{"formula": "WRuO4", "sg": "Cmmm, #65", "case": "8 GPa", "xc": "DFT (PBEsol)", "density of states within about 0.2 eV of the Fermi energy [states/eV per atom]": 0.434}